## gaseous GeCl3(NMe2), name: trichloro(dimethylamino)germane
ωB97X-D3(BJ) results
shortest Ge–Cl bond length (central atom to ligand): 2.119 Å
largest Ge–Cl separation between centre and ligand: 2.137 Å
distance between Ge and N: 1.799 Å
Cl-Ge-Cl bond angle (min.): 107 degrees
widest angle at germanium between two Ge–Cl bonds: 109 degrees
smallest Cl–Ge–N bond angle: 110 degrees

## gaseous GeCl3(OH), name: trichloro(hydroxy)germane
ωB97X-D3(BJ) results
shortest Ge–Cl bond length (central atom to ligand): 2.102 Å
largest Ge–Cl separation between centre and ligand: 2.117 Å
distance between Ge and O: 1.747 Å
Cl-Ge-Cl bond angle (min.): 108 degrees
widest angle at germanium between two Ge–Cl bonds: 110 degrees
smallest Cl–Ge–O bond angle: 106 degrees

## gaseous GeCl3(OtBu), name: (tert-butoxy)trichlorogermane
ωB97X-D3(BJ) results
shortest Ge–Cl bond length (central atom to ligand): 2.109 Å
largest Ge–Cl separation between centre and ligand: 2.122 Å
distance between Ge and O: 1.731 Å
Cl-Ge-Cl bond angle (min.): 107 degrees
widest angle at germanium between two Ge–Cl bonds: 109 degrees
smallest Cl–Ge–O bond angle: 106 degrees

## gaseous GeCl2(OtBu), name: (tert-butoxo)dichlorogermanium
ωB97X-D3(BJ) results
shortest Ge–Cl bond length (central atom to ligand): 2.145 Å
largest Ge–Cl separation between centre and ligand: 2.169 Å
distance between Ge and O: 1.757 Å
chlorine–germanium–chlorine angle: 108 degrees
smallest Cl–Ge–O bond angle: 103 degrees
widest Cl–Ge–O angle: 111 degrees

## gaseous GeCl3(O2CH)⁺, doublet, cation of: trichloro(formato)germane
ωB97X-D3(BJ) results
shortest Ge–Cl bond length (central atom to ligand): 2.061 Å
largest Ge–Cl separation between centre and ligand: 2.142 Å
shortest Ge–O bond length (central atom to ligand): 1.862 Å
largest Ge–O separation between centre and ligand: 3.097 Å
Cl-Ge-Cl bond angle (min.): 113 degrees
widest angle at germanium between two Ge–Cl bonds: 118 degrees

## gaseous [GeCl2]2
PBE0-D3(BJ) results
closest Ge-Cl separation between the central atom and its ligands: 2.188 Å
longest Ge-Cl bond length, centre to ligand: 2.461 Å
IAO net atomic charge on the central germanium atom: 0.57 e
Q_Bader of the central Ge: 1.16 e
d(M···M), M = central atom: 3.383 Å

## gaseous GeCl3(OEt), name: trichloro(ethoxy)germane
ωB97X-D3(BJ) results
shortest Ge–Cl bond length (central atom to ligand): 2.104 Å
largest Ge–Cl separation between centre and ligand: 2.120 Å
distance between Ge and O: 1.739 Å
Cl-Ge-Cl bond angle (min.): 108 degrees
widest angle at germanium between two Ge–Cl bonds: 110 degrees
smallest Cl–Ge–O bond angle: 107 degrees

## gaseous GeCl3(OMe)⁻, doublet, anion of: trichloro(methoxy)germane
ωB97X-D3(BJ) results
shortest Ge–Cl bond length (central atom to ligand): 2.243 Å
largest Ge–Cl separation between centre and ligand: 2.383 Å
distance between Ge and O: 1.793 Å
Cl-Ge-Cl bond angle (min.): 101 degrees
widest angle at germanium between two Ge–Cl bonds: 150 degrees
smallest Cl–Ge–O bond angle: 95 degrees

## gaseous GeCl3(OPh)⁺, doublet, cation of: trichloro(phenoxy)germane
ωB97X-D3(BJ) results
shortest Ge–Cl bond length (central atom to ligand): 2.072 Å
largest Ge–Cl separation between centre and ligand: 2.088 Å
distance between Ge and O: 1.850 Å
Cl-Ge-Cl bond angle (min.): 113 degrees
widest angle at germanium between two Ge–Cl bonds: 115 degrees
smallest Cl–Ge–O bond angle: 102 degrees

## gaseous GeCl4(NMe3)⁻, doublet, in loosely held pieces, anion of: tetrachloro(trimethylamine)germanium
ωB97X-D3(BJ) results
minimum Ge-Cl distance: 2.224 Å
distance between Ge and N: 2.763 Å

## gaseous GeCl3(NSi2H6)⁻, doublet, anion of: trichloro(disilylamino)germane
ωB97X-D3(BJ) results
shortest Ge–Cl bond length (central atom to ligand): 2.221 Å
largest Ge–Cl separation between centre and ligand: 2.364 Å
distance between Ge and N: 1.861 Å
Cl-Ge-Cl bond angle (min.): 100 degrees
widest angle at germanium between two Ge–Cl bonds: 154 degrees
smallest Cl–Ge–N bond angle: 95 degrees

## gaseous GeCl2(OiPr)2
PBE0-D3(BJ) results
closest Ge-Cl separation between the central atom and its ligands: 2.119 Å
longest Ge-Cl bond length, centre to ligand: 2.140 Å
distance from the central Ge to the ligand O atom: 1.742 Å
IAO net atomic charge on the central germanium atom: 1.35 e
Q_Bader of the central Ge: 2.25 e